Simulation summary

With r2SCAN with spin–orbit coupling, we obtain for electrons in rhombohedral ZnZr(SO4)3 (No. 161) (remark: The electrons are so heavy that they may hop rather than move in bands, which the calculation assumes) a Seebeck coefficient at 600 K (doping 1e+18 per cm³) of -753 μV/K, a Seebeck coefficient at 600 K (doping 1e+19 per cm³) of -555 μV/K, a Seebeck coefficient at 600 K (doping 1e+20 per cm³) of -356 μV/K and a Seebeck coefficient at 600 K (doping 1e+21 per cm³) of -153 μV/K. With r2SCAN+rVV10 and r2SCAN, we obtain for tetragonal BeCdSn2As4 (No. 82) a mean electronic permittivity of 12.96.